When Cd3HgS4 in Cmmm is calculated with PET-OMat-S (machine-learned potential), the formation energy is -0.37 eV per atom.

When HfZr2O6 in P-3m1 is calculated with PBE, the formation energy is -3.42 eV per atom.

When Mo2SiGe3 in Pm is calculated with PBE (remark: doubtful: it includes the strain energy of another functional's geometry), the formation energy is -0.21 eV per atom.

We ran PBE on WMoSe2Te2 in P-6m2 (remark: doubtful: it includes the strain energy of another functional's geometry) and found that its formation energy is -0.30 eV per atom.

We ran WC on Ba2TiSnO6 in P4/mmm (remark: doubtful: it includes the strain energy of another functional's geometry) and found that its formation energy is -2.84 eV per atom.

We ran SevenNet-l3i5 (machine-learned potential) on FeCoPt in Imm2 (remark: doubtful: it relaxed to a cell whose proportions differ from the given one's by over 8%) and found that its formation energy is -0.16 eV per atom.

We ran PBE on YInGa2O6 in P-3m1 and found that its formation energy is -2.16 eV per atom.

We ran PBEsol on In5Bi in R-3m (remark: doubtful: it includes the strain energy of another functional's geometry) and found that its formation energy is 0.11 eV per atom.

When HfTi2SiO8 in C2/m is calculated with PBEsol, the formation energy is -3.04 eV per atom.

We ran PET-OMat-S (machine-learned potential) on Cd2HgZnTe4 in Cm and found that its formation energy is -0.29 eV per atom.

We ran PET-OMAD-S (machine-learned potential) on Mg2GeSiN4 in P2_1 and found that its formation energy is -1.00 eV per atom.

We ran LAK on wurtzite BAs in P63mc and found that its formation energy is -0.08 eV per atom.

When HfZr2Ti2N5 in R-3m is calculated with PET-MAD-S 1.6 (machine-learned potential), the formation energy is -1.94 eV per atom.

When ScYAl2O6 in I-42m is calculated with PBE (remark: doubtful: it includes the strain energy of another functional's geometry), the formation energy is -3.15 eV per atom.

When W3Mo in R-3m is calculated with rSCAN, the formation energy is 0.00 eV per atom.

When BeTe3 in P-42_1m is calculated with vdW-DF2, the formation energy is 0.36 eV per atom.